Compound; Space group; Functional; Result
TiV5Mn4 intermetallic; P4/mmm; r²SCAN; average interband ε₂ between 800 and 2500 nm 33
SrSb2; Pnma; r2SCAN+rVV10; ρλ product along the least favorable axis 260 ×10⁻¹⁶ Ω m²
MnFeGe (manganese iron germanide); P-3m1; r²SCAN; "Ge 4p electron count per atom (filled states) 3.3; barycentre of the filled part of the Ge 4p band referenced to the Fermi energy -4.31 eV"
Ni8Ge2B3; Pmmn; r²SCAN; "energy width ΔE of the hyperbolic window 0.00 eV; average interband ε₂ between 800 and 2500 nm 38"